Simulation summary

Formula & Case & Theory & Remark & Iodine–hydrogen bond length in the adsorbate [Å] \\
\hline
HI(ads) on TaSi2(10-12) with Si termination & - & rev-vdW-DF2 & - & 1.72 \\
HI* on Si-terminated t-MoSi2(112) & - & rev-vdW-DF2 & some starts fell apart, so it may be short-lived & 1.65 \\
HI adsorbed on the I-precovered (4.3 nm⁻²), Al/Ni-terminated NiAl(110) surface & 0.94 nm² cell & rev-vdW-DF2 & - & 1.64 \\